Simulation summary

1. Bi2Mg8Te5 (C2, no. 5), carriers: holes: PBEsol, with HSE06's band energies μp along the axis of maximum hole mobility, from full matrix elements 29 cm2/V·s, product of the hole mobility and the 3/2 power of the relative DOS effective mass 22 cm2/V·s, hole momentum relaxation time 15 fs, thermopower magnitude at a hole density of 10¹⁸ cm⁻³ from the same model 490 uV/K, hole DOS effective mass from the HSE06 band structure 1.15 m_0